Calculated properties

OFR2 run on MgSnF₆ (R3̄) finished: calculated band-gap energy = 5.38 eV
r²SCAN run on Hf3RuPd2, (110) film, about 9 Å thick, with Pt for the outermost Pd finished: calculated band-gap energy = 0.00 eV
HSE06 run on ZrAg4 (I4/m), (110) surface, 13.9 Å film finished: calculated band-gap energy = 0.00 eV
MS0 run on U₄Ir₄GaSn (P4/m) finished: calculated band-gap energy = 0.00 eV
PBEsol run on V₃Cr₂Ru (101) (P4/mmm), 5.5 Å thick finished: calculated band-gap energy = 0.00 eV
HSE06 run on SrMgGe (Pnma) finished: calculated band-gap energy = 0.39 eV
HSE06@PBE run on KO₃I (010) (P2₁/m), 6.4 Å thick finished: calculated band-gap energy = 5.38 eV; vs lab value: bulk KO3I (P1): optical gap = 4.02 eV (single crystal, 298 K, optical absorption edge)
r²SCAN run on Sc₂NbZn (110) (P4/mmm), 8.7 Å thick finished: calculated band-gap energy = 0.00 eV